Simulation summary

Calculations on the (10-10) surface of hexagonal-diamond Ge [P63/mmc] (13.9 Å film, hydrogen-capped) with DFT (LDA) yield a VBM depth below vacuum of 3.76 eV. With hybrid DFT (HSE06), we obtain for the (001) surface of ZrTiO4 [P2/c] (5.1 Å film) (remark: doubtful: the cells may differ in a second way, such as a distortion that only some of them made, so their differences needn't come from the stated change) a VBM depth below vacuum of 6.94 eV. Calculations on a 2D form of MgSnGe2O4 with DFT (r2SCAN) (remark: doubtful) yield a VBM depth below vacuum of 5.45 eV. Calculations on the (100) surface of MgCd4Se5 [I-4m2] (8.6 Å film) with DFT-PBEsol yield a VBM depth below vacuum of 5.79 eV. With PBE+D3(BJ), we obtain for Al2GeSiO7 (010) [Cm] (11.8 Å film) a VBM depth below vacuum of 7.10 eV. Calculations on a 2D form of PdPtBr2Cl2 with DFT-PBEsol (remark: doubtful) yield a VBM depth below vacuum of 6.10 eV. Calculations on a sheet of PtS2 [P-3m1] (3 layers) with hybrid DFT (HSE06) yield a VBM depth below vacuum of 5.82 eV. With RPBE, we obtain for the (100) face of Sr2HfSnO6 (strontium hafnium tin oxide) [I4/m] (8.5 Å film) a VBM depth below vacuum of 5.48 eV. Calculations on the (11-20) surface of CdSnAs2 [R-3m] (4.0 Å film) with DFT (LDA) yield a VBM depth below vacuum of 5.40 eV. In experiments on SnO (P4/nmm), the ionisation energy is 4.65 eV (film, p-type, measured in air, photoelectron spectroscopy in air). Calculations on a 2D form of α-SnO (1 layer) with PBE+D3(BJ) yield a VBM depth below vacuum of 5.41 eV. Experimentally, PbTe (Fm-3m) has an ionisation energy of 5 eV (sum of gap and electron affinity). Calculations on the (001) face of altaite (PbTe) (16.1 Å film) with rev-vdW-DF2 yield a VBM depth below vacuum of 4.71 eV. Calculations on a 2D form of HfZrTiS6 (hafnium zirconium titanium sulfide) [R3] (1 layer) with PBE+D3(BJ) yield a VBM depth below vacuum of 6.17 eV. Calculations on the (010) surface of TiS2 [Pca21] (11.8 Å film) with DFT (r2SCAN) yield a VBM depth below vacuum of 6.05 eV. With PBEsol+D3, we obtain for the (110) surface of Sn2F3I [Cmcm] (4.1 Å film) a VBM depth below vacuum of 5.69 eV. With DFT-PBEsol, we obtain for β-Ga2O3 (100) [C2/m] (11.9 Å film) a VBM depth below vacuum of 7.07 eV. Measurements on GaN (P63mc) find an ionisation energy of 7.5 eV (p-type; sum of electron affinity and band gap). Calculations on zincblende GaN (110) [F-43m] (8.1 Å film) with HSE06@PBE yield a VBM depth below vacuum of 6.64 eV.